DFT results

| Formula | Space group | Theory | Remark | Alloy formation enthalpy from the Fm3̄m parent compounds HfN and VN [meV atom⁻¹] |
|---|---|---|---|---|
| Hf₃N₄V | Pm3̄m | r2SCAN+D3(BJ) | not the ground state; doubtful: the cells may be in different spin or electronic states, so their differences needn't come from the stated change | -62.09 |